DFT results

crystal	symmetry	case	functional	result	lab value
Ba3IrN3	P63/m, #176	-	r2SCAN+rVV10	largest minus smallest principal plasma frequency 3.02 eV	-
In2AlAsTe3	Pm, #6	-	DFT-HSE06	calculated minimum direct band gap 0.88 eV; mass per unit volume 5.19 g cm⁻³; formation energy ΔEcp relative to the most competing phases 31 meV per atom	-
β-PbO	Pbcm	gap: HSE06, wavelength: 589, thickness: 500	an independent-particle absorption spectrum (r2SCAN+rVV10, shifted to HSE06's gap)	calculated absorption onset relative to the band gap 0.30 eV; spread of the absorption onset energy E_onset between polarisations 0.19 eV	-
zinc-blende AlAs	F-43m, #216	-	at 0 K, r2SCAN	largest clamped electro-optic coefficient 1.11 pm/V; clamped (n³r/ε)_max with ε along the field 2.55 pm/V; highest clamped EO figure of merit n³r 26.0 pm/V	-
KBCN	Ima2, #46	-	r2SCAN+rVV10	cohesive energy of the solid 5.06 eV/atom	-
wurtzite LiBr	P63mc, #186	-	DFT-HSE06	calculated minimum direct band gap 6.22 eV	LiBr (rock salt, Fm-3m): band gap = 7.6 eV (mostly low-temperature values)
Sr2HgO2I2	C2/m	-	Boltzmann equation in r2SCAN+rVV10	mean phonon thermal conductivity κph at 300 K calculated using r2SCAN with van der Waals corrections 1.85 W/(m K); smallest eigenvalue of the κL tensor at 300 K (r2SCAN-BTE) 0.94 W/(m K); relative coherence contribution to the lattice thermal conductivity at 300 K (BTE, r2SCAN) 5 %; mean relative phonon linewidth at 300 K (BTE, r2SCAN) 2.3 %; max-to-min anisotropy ratio of the phonon thermal conductivity at 300 K from r²SCAN BTE calculations 2.49	-
HoCoIn5	P4/mmm, #123	-	PBEsol, quasi-harmonic to first order	PBEsol coefficient of linear thermal expansion (CLTE) at 300 K, averaged over the three axes 14.9 10⁻⁶/K; average linear thermal expansion coefficient from 300 to 1000 K calculated with PBEsol 15.4 10⁻⁶/K; average Grüneisen parameter at 300 K (PBEsol) 1.82; PBEsol temperature derivative of pressure at constant volume at 300 K 3.47 MPa/K	-
PrYO2Te	P4/nmm	temperature: 300	Boltzmann equation in r2SCAN	orientation-averaged phonon thermal conductivity at 300 K from r²SCAN Boltzmann transport calculations 4.27 W/(m K); lattice thermal conductivity along the least conductive direction at 300 K (r2SCAN) 1.51 W/(m K); ratio of the largest to the smallest principal lattice thermal conductivity at 300 K calculated with r2SCAN 3.7; mean relative phonon linewidth at 300 K (r2SCAN) 2.3 %; relative coherence contribution to the lattice thermal conductivity at 300 K (BTE, r2SCAN) 4 %	-
(100) LiNiSb surface	P-43m, #215	-	RPBE	DFT (RPBE) adsorption energy for H* -0.20 eV	-
Cs2TlIrF6	Fm-3m, #225	-	DFT-r2SCAN	E_form -2.30 eV/atom	-
cubic perovskite BaNbO3	Pm-3m, #221	wavelength: 633, thickness: 10	DFT-PBEsol	average C_abs/V of a small sphere in water (λ = 400–700 nm) 7.7 μm² per μm³; average C_abs/V of a small sphere in water (λ = 700–1350 nm) 47.9 μm² per μm³; average interband ε2 from 800 to 2500 nm 0.3	-
CaNbOF5	I4mm, #107	-	DFT-r2SCAN	E_form -3.62 eV/atom	-
CaScTaN3	P3m1, #156	-	r2SCAN+rVV10, from the optical spectrum	Drude plasma frequency 4.01 eV	-
LiBeB	P21/m, #11	-	DFT-r2SCAN	E_form -0.13 eV/atom	-
Pb2ThS4	I-42d, #122	-	r2SCAN+rVV10	E_form -1.32 eV/atom	-